Computed values

aqueous-phase attack of the OH⁻ ion that cleaves the Si–N bond of Si(NH2)2F-NHSiH3 (a cluster representing silicon nitride), 3 additional explicit water molecules, 1 M etchant, associative mechanism by r2SCAN-D4/SMD//B3LYP-D4 (remark: this method missed its lab check; the change with temperature is unreliable; ωB97M-V's Si-N barriers are far below those from measured etch rates) → log₁₀(k_TST/s⁻¹) per bond (80 °C, [etchant] = 1 M) 4.2
In2O3 (Ia-3) with Tl on 3.12% of the In sites (9.5×10²⁰ cm⁻³), periodic array of neutral dopants, site beside 6 O, at the undoped r2SCAN lattice, site symmetry 2, no spin-orbit coupling by LAK on r2SCAN geometries (remark: not checked against measurements; another form is close in energy, and other methods may prefer it) → electron–dopant scattering potential (rms matrix element × cell volume) for states 0.62 Å⁻¹ apart and 1.21 eV from the band edge 92 eV Å³
antipolar o-Hf0.5Zr0.5O2 (001) film (Pbca, freestanding, 6 cation layers thick), indices for lattice parameters 10.0, 5.2 and 5.1 Å, cation planes alternately Hf and Zr, ε_biaxial = +3%, pristine surfaces by r2SCAN+rVV10 (remark: not checked against measurements) → surface energy γ (mean of both faces, relative to the equally strained crystal) 1.98 J/m^2, ΔE vs. unstrained bulk m-phase (P21/c) 686.1 meV per cation, E_bulk(parent crystal, same strain) − E_bulk(monoclinic P21/c, unstrained) 111.3 meV per cation, absolute vacuum-level difference between the two surfaces 0.00 eV
a-InGaZnO4 obtained at a quenching rate of 270 K ps⁻¹, O atom (bonded to 1 In, 1 Ga and 2 Zn; 3.48 Å from the defect) at interstitial H (charge -1; as a hydroxyl; nearest metals Ga at 2.3 Å, Ga at 2.6 Å, In at 2.9 Å, Ga at 2.9 Å and Zn at 3.0 Å) by DFT-r2SCAN (remark: not checked against measurements; a learned potential made the glass; metals trap two of the electrons, and in HSE06 such forms are almost never as stable as charge +1; includes a lasting rearrangement of the glass; without the cell's charged background, about 0.2 eV higher per unit of positive charge; with the core hole its sign may differ) → ΔEB(O 1s, initial state) with respect to the pristine-film O average 0.37 eV, initial-state O 1s core-level shift (CLS) from the same atom's binding energy in the pristine structure -0.01 eV
the reaction SiCl(CH3)3* → Si(CH3)3* + Cl* on Co(0001) by harmonic transition-state theory on r2SCAN+rVV10//rev-vdW-DF2 (remark: the same calculation in rev-vdW-DF2 missed its lab check on barriers) → base-10 logarithm of the forward reaction rate constant in s⁻¹ at 200 °C 6.5, base-10 logarithm of the forward reaction rate constant in s⁻¹ at 300 °C 7.4, base-10 logarithm of the forward reaction rate constant in s⁻¹ at 400 °C 8.1, log10 of the reverse rate coefficient in s⁻¹ per surface site at 300 °C, for unit coverages of the reacting species -1.3, base-10 logarithm of the reactive sticking coefficient at 300 °C -3.1
bare Mo(110) slab, C atom (in C5H15N2Si; bonded to 3 H and Si) of reacted SiMe2(NMe2)2 (split into C5H15N2Si (on Mo) and CH3 (on Mo)), areal coverage of 0.89 per square nanometer by RPBE ΔSCF on r2SCAN+rVV10 geometries (remark: not checked against measurements; other products may be lower) → C 1s core-level shift relative to C bonded to 3 H and Si in gas-phase SiMe2(NMe2)2 after adding the work function of the adsorbate-free surface -1.10 eV
reaction Ru(tmm)(CO)3* → Ru(CO)3* + tmm* on Al-terminated RuAl(100), tmm: trimethylenemethane by optB88-vdW//rev-vdW-DF2 (remark: the same calculation in rev-vdW-DF2 missed its lab check; DFT didn't follow the whole path) → activation energy from the adsorbed reactant 0.27 eV, ETS relative to the gas-phase reactant -1.43 eV
Al at the Σ5(001) twist GB in fcc Cu, substitutional at Cu site, 1.56 solute atoms/nm² by r2SCAN + Landauer transport (remark: this method missed its lab check on pure metals' clean boundaries; may not be converged) → added area-specific resistance vs. the undoped boundary 0.010 fΩ m², AR 0.168 fΩ m², average electron reflection coefficient 15.7 %, G/A (Landauer) 0.9330 ×10¹⁵ S/m²